First-principles data

At the HSEsol level, Al4S4TeSe in Cm (-1.5% biaxial strain in the (100) plane) shows a theoretical E_g (direct) of 1.845 eV. At the evGW@r²SCAN level, the indium gallium aluminum phosphide In3GaAl2P6 in P-4m2 shows a theoretical E_g (direct) of 2.446 eV.